Calculated properties

[PBE] ordered In₀.₂₅Al₀.₇₅N in Pm: hole effective mass (harmonic mean over directions) = 0.689 m₀